Calculated properties

With transition-state theory on r²SCAN+rVV10, we obtain for the reaction O-H* + MoCl5 → O-MoCl4* + HCl at a full inhibitor layer of HCOOH (bound by HCOOH + OH* → CHO2* + H2O; 4.1 per nm²), less one molecule per cell, on OH-terminated amorphous SiO₂ (4.1 OH nm⁻²) (1.45 nm² cell, gas at 10 Pa) (remark: not checked against measurements; one patch of a glass that a learned potential made; the slab has a lower form; with estimated vibrations) a log10 of the prefactor of the reaction from the adsorbed state in s⁻¹ at 400 °C of 13.2 and a decadic logarithm of the rate coefficient in s⁻¹ for reaction out of the adsorbed state at 400 °C of 0.5.